DFT results

| Compound | Symmetry | System | experimental value | Theory | Result |
|---|---|---|---|---|---|
| Co6NiCuB4 (cobalt nickel copper boride) | No. 6 | double counting: fixed, bands: r2scan, kelvin: 600 | - | r2SCAN+DMFT at 600 K with a fixed double counting | relative change in resistivity for a tenfold reduction in the assumed scattering rate 48 % |
| Lu3TaO7 (lutetium tantalum oxide) | No. 20 | - | - | r2SCAN, quasi-harmonic to first order | direction-averaged linear expansion coefficient αL(300 K) computed with the r2SCAN functional 4.2 ppm/K; average linear thermal expansion coefficient from 300 to 1000 K calculated with r2SCAN 5.2 ppm/K; mode-averaged Grüneisen parameter at 300 K calculated with the r²SCAN functional 0.75; r2SCAN thermal pressure coefficient at 300 K 1.93 MPa/K |
| WO2 (tungsten oxide) | No. 11 | - | WO2 (P21/c): formation enthalpy -590 kJ/mol (298 K) | r2SCAN | ΔEf -1.9 eV/atom |
| BiRuO4 | P21/c | - | - | PBEsol+U, on the structure from r2SCAN+U, of the electrons alone, at long wavelengths | refractive index 4.248; double refraction 0.810 |
| Nb4CN2 | Cmmm | - | - | r2SCAN | ΔEf -1.0 eV/atom |
| Mg2Pt3O8 | P63mc | temperature: 300 | - | Boltzmann equation in r2SCAN | Tr(κL)/3 (r2SCAN, T = 300 K) 18.3 W/m·K; lowest directional κL at 300 K (r2SCAN, phonon BTE) 7.32 W/m·K; lattice thermal conductivity anisotropy ratio κ_max/κ_min at 300 K (BTE, r2SCAN) 3.25; mean fractional phonon linewidth at T = 300 K from r²SCAN Boltzmann transport calculations 0.92 %; off-diagonal share of the lattice thermal conductivity at 300 K from r2SCAN Boltzmann transport 1.76 % |
| BaSiO2CN2 | No. 8 | - | - | PBE0 | ΔEf -1.7 eV/atom |
| Li2NdAgBi | P4/nmm | - | - | r2SCAN | ΔE vs. competing phases 32 meV atom⁻¹; DOS(EF) 0.42 per eV per atom |
| HgTe5 (mercury telluride) | No. 154 | temperature: 300, bands: hse06, carriers: electrons, doping: 19 | - | strained cells' stresses (r2SCAN+rVV10) | AMSET input longitudinal modulus 42 GPa |
| CaYSe2 (calcium yttrium selenide) | No. 123 | - | - | r2SCAN | incompressibility 68 GPa |
| Hf-Ni compound Hf2Ni | No. 140 | (103) face, treated as non-magnetic | - | r2SCAN | work function Φ 3.8 eV |
| FrPaO3 (francium protactinium oxide) | No. 221 | - | - | r2SCAN | rigidity modulus 72 GPa; E 185 GPa |
| Mn2AsTe | No. 187 | - | - | r2SCAN | volume per atom 21 Å3/atom |
| SbAs3O6 | No. 4 | temperature: 300 | - | Boltzmann equation in the hybrid HSE06+D3 | HSE06-BTE ⟨κl⟩ at 300 K 1.94 W/m·K; phonon thermal conductivity κph in the direction where it is lowest, from the Boltzmann equation with HSE06 at 300 K 1.02 W/m·K; HSE06 Boltzmann-transport lattice thermal conductivity anisotropy (highest/lowest direction) at 300 K 3.17; mean relative phonon linewidth at 300 K (BTE, HSE06) 2.25 %; coherence fraction κC/κL at 300 K (HSE06, BTE) 8.57 % |
| Sc7B8O3 | P-3m1 | (01-13) surface | - | r2SCAN | E_surf 2.3 J m-2 |
| GaIrSe3 (gallium iridium selenide) | No. 160 | - | - | r2SCAN+rVV10 | density 7.56 g cm⁻³; atomization energy per atom 4.25 eV/atom |
| FeOsAs4 (iron osmium arsenide) | No. 10 | - | - | r2SCAN | net magnetic moment μ 0.0 μB/atom |
| Ba4HfTi3O12 | R3m | - | - | r2SCAN | hydrostatic piezoelectric charge coefficient 11.4 pC/N; minimum principal strain per unit electric field along the polar axis 2.0 pC/N; maximum shear piezoelectric coefficient 34.9 pC/N; max. thickness-shear k² 18.3 % |
| Sn4Mn8LaCa3K4Sb4 | No. 99 | - | - | r2SCAN | incompressibility 33 GPa |
| Li2NbN2 | P-3m1 | - | - | r2SCAN+D4 | incompressibility 153 GPa |
| NbNi4P16 (niobium nickel phosphide) | No. 15 | - | - | r2SCAN+rVV10 | net magnetic moment μ 0.0 μB/atom |
| Ba2Mn3GaAs4 (barium manganese gallium arsenide) | No. 21 | - | - | r2SCAN | rigidity modulus 25 GPa; E 63 GPa |
| HgIn2S2 (mercury indium sulfide) | No. 164 | (0001) face | - | r2SCAN | E_surf 0.0 J m-2 |
| PbTa2O6 (lead tantalum oxide) | No. 62 | temperature: 300 | - | r2SCAN | lattice thermal conductivity along the most conductive direction at 300 K (BTE, r2SCAN) 4.58 W/m·K; κL (avg., isotopically pure, 300 K, r2SCAN-BTE) 2.76 W/m·K; four-phonon scattering fraction for heat-carrying modes at 300 K from the Boltzmann transport equation with r2SCAN 11.3 %; Λ50 at 300 K (phonon BTE, r2SCAN) 5.9 nm; κ_lat along the a axis at 300 K from the phonon Boltzmann equation in r2SCAN 1.99 W/m·K; b-axis lattice thermal conductivity at 300 K from the Boltzmann transport equation with r2SCAN 4.58 W/m·K |